Computed values

Q: What does HSE06 on r²SCAN geometries give for an In atom (neighbours O at 2.08, 2.10, 2.11 and 2.38 Å; nearest metal Ga at 3.04 Å; 1.92 Å from the defect) at an O vacancy (charge +1; the missing O was bonded to 1 In and 1 Ga; nearest metals Ga at 1.9 Å, In at 1.9 Å, In at 3.2 Å, Zn at 3.5 Å and Zn at 3.9 Å) in underdense amorphous InGaZnO<sub>4</sub> of density 4.75 g/cm³ (remark: a learned potential made the glass; this form is never the stable one in HSE06)?
A: The s-like net spin within the atom's PAW radius is 0.060 electrons, the p-projected spin density integrated over the atomic PAW sphere is 0.068 electrons and the net spin of d character in the atom's projector augmented-wave sphere is 0.008 electrons.

Q: What does r2SCAN meta-GGA give for an O atom (neighbours Ga at 1.84 Å (which has 4 O), Ga at 1.97 Å (4 O), In at 2.15 Å (5 O), Zn at 2.43 Å (4 O); 2.61 Å from the defect) at interstitial H (charge 0; as H on metal; nearest metals Zn at 1.8 Å, Zn at 2.3 Å, Zn at 2.3 Å, Ga at 2.3 Å and Ga at 2.5 Å) in amorphous multicomponent oxide with In, Ga and Zn cations in a mole ratio of 4:1:1 (remark: a learned potential made the glass; the structure isn't a minimum in HSE06; this form is never the stable one in HSE06)?
A: The s-like net spin within the atom's PAW radius is 0.003 electrons and the p-projected spin density integrated over the atomic PAW sphere is 0.050 electrons.